compound, symmetry, functional, calculated band gap [eV]
SrGeF₆, "R3̄m, no. 166", DFT-PBEsol, 5.5
Bi₄Sb₂SeTe₈, "Cm, no. 8", DFT (LDA), 0.4